Computed values

Within HSE12s, a (110) surface slab of intermetallic CaSc4Pd5 (≈9-Å-thick layer with the outermost Ca substituted by Sr, indices in the ordered crystal's lattice basis) is found to have a calculated VBM–CBM gap of 0.00 eV.